Computed values

NbW4Mo (space group C2/m), tantalum atom occupying a tungsten lattice site (next to 2 Mo, 1 Nb and 5 W), 1 in 24 by r2SCAN -> substitution energy -0.27 eV